[r²SCAN+rVV10 with HSE06 band edges] PrErH2Cl4 in P-6m2, H vacancy, site 1f at 2/3 1/3 0.5 (remark: further charges may be stable; 4f levels left out): transition level above valence band (+1/0) = 3.42 eV, transition level below conduction band (+1/0) = 1.58 eV, transition level above valence band (0/-1) = 4.82 eV, transition level below conduction band (0/-1) = 0.18 eV
[r²SCAN with HSE06 band edges] ZnSc2O4 in Fd-3m, No. 227, vacant oxygen site (Va_O) (remark: further charges may be stable): transition level above valence band (+2/+1) = 3.09 eV, transition level below conduction band (+2/+1) = 1.79 eV, transition level above valence band (+1/0) = 3.24 eV, transition level below conduction band (+1/0) = 1.64 eV
[HSE06] chalcopyrite AgGaSe2 in I-42d, Ga on Se's site (remark: further charges may be stable): transition level above valence band (+3/+1) = 0.17 eV, transition level below conduction band (+3/+1) = 1.27 eV, transition level above valence band (+1/0) = 0.84 eV, transition level below conduction band (+1/0) = 0.60 eV, transition level above valence band (0/-1) = 1.18 eV, transition level below conduction band (0/-1) = 0.26 eV
[r²SCAN with HSE06 band edges] HP2-SiS2, silicon self-interstitial (Si_i): transition level above valence band (+4/+2) = 0.15 eV, transition level below conduction band (+4/+2) = 3.71 eV, transition level above valence band (+2/0) = 1.77 eV, transition level below conduction band (+2/0) = 2.09 eV, transition level above valence band (0/-1) = 2.94 eV, transition level below conduction band (0/-1) = 0.92 eV